## amorphous SiO2 with 4.1 OH/nm², band of the bend of OH bonded to Si (mixed with the antisymmetric Si-O stretch of O bonded to two Si; the lower in wavenumber of 2 such; one mode per cell) at the reacting site before the step O-H* + O-SiMe2(NMe2)* → (O)2SiMe2* + HNMe2 (earlier: SiMe2(NMe2)2 binds at O-H and loses NMe2 as HNMe2), A_cell = 1.5 nm²
r²SCAN+rVV10 results
remark: not checked against measurements; one small patch, and a learned potential made the glass
IR intensity per cell with the field normal to the surface: 140 km/mol